Calculated properties

| Crystal | Space group | Theory | Result |
|---|---|---|---|
| SrS2 | #140 | GGA-PBEsol | mean width of the phonons, as a share of their frequency, at 300 K by the Boltzmann equation in PBEsol 2.2 %; lattice thermal conductivity in PBEsol at 300 K in the worst direction 3.91 W/(m K); ratio of the lattice thermal conductivity in PBEsol at 300 K in the best direction to that in the worst 1.1; lattice thermal conductivity in its best direction at 300 K by the Boltzmann equation in PBEsol 4.15 W/(m K); free path beyond which half of the heat is carried at 300 K by the Boltzmann equation in PBEsol 16.3 nm; mean lattice thermal conductivity with one isotope of each element at 300 K by the Boltzmann equation in PBEsol 4.09 W/(m K) |
| IrF3 | #167 | GGA-PBEsol | mean width of the phonons, as a share of their frequency, at 300 K by the Boltzmann equation in PBEsol 2.3 %; lattice thermal conductivity in PBEsol at 300 K in the worst direction 22.17 W/(m K); ratio of the lattice thermal conductivity in PBEsol at 300 K in the best direction to that in the worst 1.5; lattice thermal conductivity in its best direction at 300 K by the Boltzmann equation in PBEsol 33.34 W/(m K); free path beyond which half of the heat is carried at 300 K by the Boltzmann equation in PBEsol 66.9 nm; mean lattice thermal conductivity with one isotope of each element at 300 K by the Boltzmann equation in PBEsol 25.94 W/(m K) |
| omeiite (OsAs2) | #58 | GGA-PBEsol | mean width of the phonons, as a share of their frequency, at 300 K by the Boltzmann equation in PBEsol 0.4 %; lattice thermal conductivity in PBEsol at 300 K in the worst direction 29.80 W/(m K); ratio of the lattice thermal conductivity in PBEsol at 300 K in the best direction to that in the worst 1.1; lattice thermal conductivity in its best direction at 300 K by the Boltzmann equation in PBEsol 32.41 W/(m K); free path beyond which half of the heat is carried at 300 K by the Boltzmann equation in PBEsol 81.3 nm; mean lattice thermal conductivity with one isotope of each element at 300 K by the Boltzmann equation in PBEsol 31.75 W/(m K) |
| chalcopyrite CdGeP2 | #122 | GGA-PBEsol | mean width of the phonons, as a share of their frequency, at 300 K by the Boltzmann equation in PBEsol 0.7 %; lattice thermal conductivity in its worst direction at 300 K by the Boltzmann equation in PBEsol 12.89 W/(m K); ratio of the best direction's lattice thermal conductivity to the worst's at 300 K by the Boltzmann equation in PBEsol 1.06; lattice thermal conductivity in its best direction at 300 K by the Boltzmann equation in PBEsol 13.66 W/(m K); free path beyond which half of the heat is carried at 300 K by the Boltzmann equation in PBEsol 293.8 nm; mean lattice thermal conductivity with one isotope of each element at 300 K by the Boltzmann equation in PBEsol 13.93 W/(m K) |